Simulation summary

Sc₂Ru₃Ga intermetallic (space group R-3m) by DFT-r2SCAN => Vzz at the Sc nucleus -0.87 ×10²¹ V/m², ηQ(Sc) 0.00, Sc quadrupolar coupling magnitude 4.60 MHz, highest zero-field quadrupole resonance frequency of the Sc nuclei 0.987 MHz, Vzz at the Ru nucleus -7.38 ×10²¹ V/m², ηQ(Ru) 0.71
CrFe₂PtN (chromium iron platinum nitride) (space group P4/mmm) by DFT-r2SCAN => Vzz at the Cr nucleus -6.11 ×10²¹ V/m², ηQ(Cr) 0.00, Cr quadrupolar coupling magnitude 22.2 MHz, highest zero-field quadrupole resonance frequency of the Cr nuclei 11.1 MHz, Vzz at the Fe nucleus -6.76 ×10²¹ V/m², ηQ(Fe) 0.97
ScWB₄ (scandium tungsten boride) (space group P6/mmm) by DFT-r2SCAN => Vzz at the Sc nucleus 2.20 ×10²¹ V/m², ηQ(Sc) 0.00, Sc quadrupolar coupling magnitude 11.7 MHz, highest zero-field quadrupole resonance frequency of the Sc nuclei 2.51 MHz, Vzz at the W nucleus -5.07 ×10²¹ V/m², ηQ(W) 0.00
Rb₂CuHgCl₅ (rubidium copper mercury chloride) (space group Cmc2₁) by r2SCAN+rVV10 => Vzz at the Cu nucleus 5.26 ×10²¹ V/m², ηQ(Cu) 0.45, Cu quadrupolar coupling magnitude 28.0 MHz, highest zero-field quadrupole resonance frequency of the Cu nuclei 14.4 MHz